Calculated properties

Formula, Case, Functional, Remark, Result
near-interface interstitial O atom in the Al₂SiO₅-on-GaN(0001) stack, "0.4 Å into the amorphous Al2SiO5 from interface 2, the N face, (000-1), of GaN against Al2SiO5, bonded to 1 H + 1 N at charge 0, bonded to 2 Al at charge -2", HISS, one site in one model; includes a wider rearrangement of the stack; the defect moves or rebonds away from this site; the same calculation in HSE06 missed its lab check, 0/-2 trap level above the GaN valence band edge 0.91 eV
Ga vacancy near the interface of coherently strained Al₀.₂₅Ga₀.₇₅N on GaN(0001), "3.6 Å into the GaN from interface 1 (Ga-face (0001) GaN against Al₀.₂₅Ga₀.₇₅N), site bonded to 4 N", r2SCAN, one site in one model; a metastable level in HSE06; a broken-symmetry spin state; the same calculation in HSE06 missed its lab check, +1/0 trap level above the GaN valence band edge 0.06 eV